Within rev-vdW-DF2, HCOOH(ads) on C$_6$H$_6$-precovered Mo(110) with a C$_6$H$_6$ areal density of 1.7 × 10^14 cm⁻² (1.75 nm² of surface per periodic cell) is found to have a shortest bond from adsorbate O to surface Mo of 2.17 Å, a shortest bond from adsorbate C to surface Mo of 2.20 Å, a longest O-C bond length within the adsorbate of 1.48 Å, a C-H bond length within the adsorbate of 1.11 Å and a O-H bond length within the adsorbate of 0.98 Å.